Simulation summary

Crystal, Space group, System, Theory, E_form [eV]
AgLaGeTe₃, P2₁/m, "neutral Te_Ge defect, 24-atom cell, chemical potentials of the pure elements", r2SCAN meta-GGA, 1.28